First-principles data

* Au4Ca3Sn4 (Immm): r²SCAN occupation n_5d per Au atom 9.7, band center ε_5d − E_F of occupied Au states -5.18 eV, occupation n_5s per Sn atom 1.6, band center ε_5s − E_F of occupied Sn states -7.52 eV, occupation n_5p per Sn atom 3.1, band center ε_5p − E_F of occupied Sn states -3.30 eV